Calculated properties

1. Cu2CdTiSe4 (space group I-42m): HSE06 magnetic moment per atom 0.00 μ_B/atom
2. NbRe$_{3}$Ta$_{4}$ (space group P4/mmm, #123): PBEsol magnetic moment per atom 0.00 μ_B/atom
3. Be$_{12}$Bi$_{28}$Ta$_{5}$ (space group P3m1, #156): r2SCAN magnetic moment per atom 0.00 μ_B/atom
4. KBaBi2O6 (space group Fm-3m): r2SCAN+rVV10 magnetic moment per atom 0.00 μ_B/atom